Simulation summary

a-Al2O3 slab with 7.2 surface OH per nm², MoO2Cl2 adsorbed on a full inhibitor layer of pyrrole (bound by pyrrole + OH* → C4H4N* + H2O; 2.7 per nm²), less one molecule per cell,, 1.11 nm² cell, gas at 10 Pa by transition-state theory on r2SCAN+rVV10 (remark: not checked against measurements; one patch of a glass that a learned potential made; the slab has a lower form; with estimated vibrations) → log10 of the equilibrium fractional coverage by the intact molecule at 400 °C, ignoring reactions -4.9
Si-O bond breaking by NH2O⁻(aq) in SiO2 modeled as a Si(OH)F2-OSiH3 cluster, 3 further explicit waters, etchant at 1 mol/L, associative path by r2SCAN-D4/SMD//B3LYP-D4 (remark: this method missed its lab check) → ΔG of the reactant complex vs. separated reactants (25 °C) -42.5 kJ mol⁻¹, Gibbs free energy of the first transition state (Si-O bond formation and 2 H transfers) relative to the separated reactants at 25 °C -11.8 kJ mol⁻¹, ΔG of the first intermediate (adduct) vs. separated reactants at 25 °C -61.9 kJ mol⁻¹, Gibbs energy of the Si–O bond-forming transition state (TS2) at 25 °C measured from the reactants at infinite separation -18.7 kJ mol⁻¹, Gibbs free energy change from the separated reactants to the second intermediate, an adduct, at 25 °C -29.9 kJ mol⁻¹, ΔG‡ for Si-O bond cleavage via TS3 measured from the separated reactants at 25 °C 4.2 kJ mol⁻¹
iridium(IV) oxide [P4_2/mnm], F at a vacancy trap on the Ir sublattice, F next to 2 Ir and 1 O, host O displaced off the lattice sites, including the vacancy's formation, F taken from HF with release of H2, removed Ir referred to the pure element by r2SCAN (remark: not checked against measurements) → solution energy without ZPE correction 7.22 eV, ZPE-corrected solution energy 7.17 eV
gaseous Mo(EtCp)(CO)2(NO), name: dicarbonyl(ethylcyclopentadienyl)(nitrosyl)molybdenum by B2GP-PLYP-D3(BJ)//ωB97X-D3(BJ) (remark: not checked against measurements; the double hybrid and the other functionals disagree; spin-contaminated) → vertical ionization potential 8.41 eV, adiabatic ionization potential 8.24 eV
gaseous SiCl(NH2)⁺, doublet, cation of: amidochlorosilicon by ωB97X-D3(BJ) → ZPVE 0.768 eV, lowest vibrational frequency in the harmonic approximation 230 1/cm, highest ν_harm 3634 1/cm
WSi2 [I4/mmm], free-standing 0.68 nm thick (110) film, 3 atomic layers, with 5.6 Cl atoms/nm² adsorbed in an ordered layer on the top face by r2SCAN (remark: magnetic here, unlike the bulk, perhaps spuriously) → relaxed interlayer distance between layers 1 and 2 from the top 2.270 Å, relaxed interlayer distance between layers 2 and 3 from the top 2.264 Å
elemental silicon-I, hafnium at an interstitial site, in the lowest form on its migration path by r2SCAN (remark: this method missed its lab check) → principal value of the isotropic elastic dipole tensor, P, for q = +1 and EF = E_VBM (positive = expansive) 8.4 eV
In7K2Sr [Cmcm], r2SCAN structure, axes a < b < c by r2SCAN with spin–orbit coupling → G/A (ballistic) across (111) 0.184 ×10¹⁵ S/m²